Simulation summary

According to rev-vdW-DF2, one Bi atom on free-standing monolayer 1H-TaS2 with one S vacancy in the upper face (where it lands from above) (remark: the same calculation in r2SCAN+rVV10 missed its lab check) has a z − z_mid, with z_mid the mid-plane of the sheet of 2.38 angstrom.
At the r2SCAN+rVV10 level, single Fe atom on unsupported 1H-phase MoSe2 monolayer with one substitutional O at an upper-face Se site (adsorbed from below) (remark: this method missed its lab check) shows a z − z_mid, with z_mid the mid-plane of the sheet of -2.60 angstrom.
At the r2SCAN+rVV10 level, one Sc atom on free-standing monolayer 1T-PtSe2 with one Se vacancy in the upper face (where it lands from below) (remark: this method missed its lab check) shows a z − z_mid, with z_mid the mid-plane of the sheet of -1.53 angstrom.
At the r2SCAN+rVV10 level, one Ta atom on freestanding single-layer h-BN with an isolated N monovacancy (adsorbed from below) (remark: this method missed its lab check) shows a z − z_mid, with z_mid the mid-plane of the sheet of -1.82 angstrom.
At the r2SCAN+rVV10 level, single Cu atom on unsupported 1H-phase MoSe2 monolayer with one substitutional O at an upper-face Se site (adsorbed from below) (remark: this method missed its lab check) shows a z − z_mid, with z_mid the mid-plane of the sheet of -2.87 angstrom.
At the r2SCAN+rVV10 level, isolated Ni atom on defective free-standing ML 1H-WSe2 (one V_Se, upper Se sublayer) (adsorbed from below) (remark: this method missed its lab check) shows a z − z_mid, with z_mid the mid-plane of the sheet of -2.56 angstrom.
According to r2SCAN+rVV10, one Mg atom on free-standing monolayer 1T-SnS2 with one S vacancy in the upper face (at its deepest site) (remark: a lower state that displaces an atom of the sheet isn't counted) has a z − z_mid, with z_mid the mid-plane of the sheet of 0.10 angstrom, a Mg Bader charge of 1.68 e, a Mg magnetic moment (Hirshfeld) of 0.00 μB, a N↑ − N↓ of 0 μB and a closest Mg–S distance of 2.48 angstrom.
According to r2SCAN+rVV10, one Y atom on free-standing monolayer 1H-MoS2 with two neighbouring S vacancies in the upper face (where it lands from below) (remark: this method missed its lab check) has a z − z_mid, with z_mid the mid-plane of the sheet of -3.00 angstrom.
At the rev-vdW-DF2 level, isolated Pd atom on defective free-standing ML 1H-NbS2 (one V_S, upper S sublayer) (TS for passing through the sheet) shows a z − z_mid, with z_mid the mid-plane of the sheet of -0.22 angstrom, a Pd Bader charge of -0.10 e, a Pd magnetic moment (Hirshfeld) of 0.00 μB, a N↑ − N↓ of 0 μB, a closest Pd–S distance of 2.31 angstrom and a closest Pd–Nb distance of 2.72 angstrom.
At the r2SCAN+rVV10 level, Cu adatom on a free-standing InSe monolayer containing a single top-layer Se vacancy (TS for passing through the sheet) shows a z − z_mid, with z_mid the mid-plane of the sheet of -1.21 angstrom, a Cu Bader charge of 0.17 e, a Cu magnetic moment (Hirshfeld) of 0.08 μB, a N↑ − N↓ of 1 μB, a closest Cu–In distance of 2.54 angstrom and a closest Cu–Se distance of 2.55 angstrom.
At the r2SCAN+rVV10 level, single W atom on unsupported 1H-phase MoSe2 monolayer with one substitutional O at an upper-face Se site (TS for passing through the sheet) (remark: the top is a crossing of two electronic states) shows a z − z_mid, with z_mid the mid-plane of the sheet of -2.95 angstrom, a W Bader charge of 0.70 e, a W magnetic moment (Hirshfeld) of 2.85 μB, a N↑ − N↓ of 4 μB, a closest W–Se distance of 2.37 angstrom and a closest W–Mo distance of 2.95 angstrom.
At the r2SCAN+rVV10 level, one Y atom on unsupported 1T-PtSe2 monolayer with one missing Pt atom (landing site when arriving from above) (remark: this method missed its lab check; the atom pulls one of the sheet's from its place) shows a z − z_mid, with z_mid the mid-plane of the sheet of 0.31 angstrom.